[DFT (PBEsol)] rock-salt ZrN (Fm-3m), Ge migration by the vacancy mechanism, path: the lowest for long-range travel, on Zr's site, paired with a vacancy of Zr (remark: a rival form or path lies close; not checked against measurements): lowest principal component of the activation elastic dipole tensor, transition state minus the orientation average of the ground state (positive if the crystal expands) = 4.5 eV, intermediate principal component of the activation elastic dipole, saddle point minus orientation-averaged ground state (positive if it expands the crystal) = 8.1 eV, largest principal value of the saddle-point elastic dipole tensor relative to the orientationally averaged ground-state dipole tensor (positive for lattice expansion) = 23.4 eV
[r2SCAN meta-GGA] cubic AsB, interstitial zinc diffusion, path: the lowest for long-range travel, charge +2 (remark: not checked against measurements): lowest principal component of the activation elastic dipole tensor, transition state minus the orientation average of the ground state (positive if the crystal expands) = -2.9 eV, intermediate principal component of the activation elastic dipole, saddle point minus orientation-averaged ground state (positive if it expands the crystal) = 5.2 eV, largest principal value of the saddle-point elastic dipole tensor relative to the orientationally averaged ground-state dipole tensor (positive for lattice expansion) = 5.2 eV
[DFT (PBEsol)] 3C-SiC (F-43m), Mo migration by the interstitial mechanism, path: the lowest for long-range travel, charge 0 (remark: not checked against measurements): lowest principal component of the activation elastic dipole tensor, transition state minus the orientation average of the ground state (positive if the crystal expands) = -6.1 eV, intermediate principal component of the activation elastic dipole, saddle point minus orientation-averaged ground state (positive if it expands the crystal) = -1.3 eV, largest principal value of the saddle-point elastic dipole tensor relative to the orientationally averaged ground-state dipole tensor (positive for lattice expansion) = 9.6 eV
[HSE06 hybrid DFT] wurtzite BeO, diffusion of oxygen-site carbon via oxygen vacancies, path: the lowest for long-range travel within one plane, charge -2 (remark: a rival form or path lies close; not checked against measurements): lowest principal component of the activation elastic dipole tensor, transition state minus the orientation average of the ground state (positive if the crystal expands) = 0.6 eV, intermediate principal component of the activation elastic dipole, saddle point minus orientation-averaged ground state (positive if it expands the crystal) = 9.6 eV, largest principal value of the saddle-point elastic dipole tensor relative to the orientationally averaged ground-state dipole tensor (positive for lattice expansion) = 17.3 eV
[r2SCAN meta-GGA] zinc-blende CdTe (F-43m), Cu migration by the interstitial mechanism, path: the lowest for long-range travel, charge +1 (remark: a rival form or path lies close; not checked against measurements): lowest principal component of the activation elastic dipole tensor, transition state minus the orientation average of the ground state (positive if the crystal expands) = -1.8 eV, intermediate principal component of the activation elastic dipole, saddle point minus orientation-averaged ground state (positive if it expands the crystal) = -1.7 eV, largest principal value of the saddle-point elastic dipole tensor relative to the orientationally averaged ground-state dipole tensor (positive for lattice expansion) = 1.5 eV
[r2SCAN meta-GGA] fluorite CaF₂, interstitial magnesium diffusion, path: the lowest for long-range travel, charge +2 (remark: a rival form or path lies close; not checked against measurements): lowest principal component of the activation elastic dipole tensor, transition state minus the orientation average of the ground state (positive if the crystal expands) = 2.1 eV, intermediate principal component of the activation elastic dipole, saddle point minus orientation-averaged ground state (positive if it expands the crystal) = 9.6 eV, largest principal value of the saddle-point elastic dipole tensor relative to the orientationally averaged ground-state dipole tensor (positive for lattice expansion) = 10.1 eV
[DFT (PBEsol)] hcp Co (P6₃/mmc), diffusion of cobalt-site gallium via cobalt vacancies, path: the lowest for long-range travel (remark: a rival form or path lies close; the same calculation in RPBE missed its lab check): lowest principal component of the activation elastic dipole tensor, transition state minus the orientation average of the ground state (positive if the crystal expands) = -1.5 eV, intermediate principal component of the activation elastic dipole, saddle point minus orientation-averaged ground state (positive if it expands the crystal) = -0.6 eV, largest principal value of the saddle-point elastic dipole tensor relative to the orientationally averaged ground-state dipole tensor (positive for lattice expansion) = 8.5 eV